First-principles data

Task: estimate the r2SCAN+rVV10 result for polar o-HfO2 with 3.12% of the cations replaced by Ba and 1.56% of the O sites left vacant as compensation (epitaxial constraint: polar phase (111), biaxial strain -2%, orientation of lowest energy for this phase, 1 SQS, Hf31BaO63).
Answer: CN_eff(Ba) 6.9, average bond length l_av of Ba 2.572 Å, CN_eff(Hf) 6.7, average bond length l_av of Hf 2.115 Å, CN_eff(O) 3.3 and average bond length l_av of O 2.115 Å